{"formula": "Al3PAs2", "sg": "I-4m2", "xc": "r2SCAN", "lowest optical phonon at the zone centre (negative if imaginary) [cm⁻¹]": 100.3, "mean lattice thermal conductivity at 300 K [W/(m K)]": 58.49, "lattice thermal conductivity across the c axis at 300 K [W/(m K)]": 64.61, "mean lattice thermal conductivity at 300 K with a single isotope of each element [W/(m K)]": 58.49}
{"formula": "Cd2Au3Si", "sg": "R-3m", "case": "on the lattice of Cd2Ni3Si", "xc": "PBEsol", "lowest optical phonon at the zone centre (negative if imaginary) [cm⁻¹]": -86.62}